crystal; symmetry; functional; result; expt.
spinel cobalt(II) chromite; No. 227; r²SCAN+U; "crystallographic density Dx 5.18 g cm⁻³; decomposition energy (negative if stable) -81 meV atom⁻¹"; density = 5.14 g/cm³ (298 K)
potassium mercury fluoride K2HgF2; No. 139; r²SCAN+rVV10; enthalpy of formation -2.25 eV per atom; -